baddeleyite-type HfO2, S–Sr defect pair (S_O–Sr_Hf), charge 0, on the O site with 3 Hf at 2.04 to 2.14 Å | DFT-r2SCAN | Bader charge of one Hf atom 2.9 Å from the defect center: 2.52 e | Bader charge of one Hf atom 3.1 Å from the defect center: 2.62 e | O Bader charge (mean of 3 atoms, 3.2 Å from defect centre): -1.33 e | Bader charge of one O atom 3.4 Å from the defect center: -1.34 e | Bader charge of one O atom 3.5 Å from the defect center: -1.34 e | Bader charge of one O atom 3.6 Å from the defect center: -1.34 e
β-Si3N4(0001):F,NH (6.0 and 6.0 nm⁻²), Hf atom (bonded to 4 F, and to F of the surface) of intact adsorbed HfF4, coverage 0.67 per nm² | r²SCAN on r²SCAN+rVV10 geometries | ground-state partial charge on Hf from Bader analysis: 2.73 e | final-state partial charge on Hf from Bader analysis, including the charge of the core hole: 3.00 e | adsorbate Bader electron gain in the core-hole state (overstates charge transfer): 0.08
Si(100)-(2×1), with one F on each dimer atom, Hf atom (in C9H17HfN2; bonded to 2 N and 5 C, and to F of the surface) of reacted HfCp(NMe2)3 (split into C9H17FHfN2 (with F from the slab, with no bond to the surface) and C2H6N (on Si)), coverage 0.85 per nm² | r²SCAN on r²SCAN+rVV10 geometries (remark: other products may be lower) | ground-state partial charge on Hf from Bader analysis: 2.35 e | final-state partial charge on Hf from Bader analysis, including the charge of the core hole: 2.33 e | adsorbate Bader electron gain in the core-hole state (overstates charge transfer): 0.17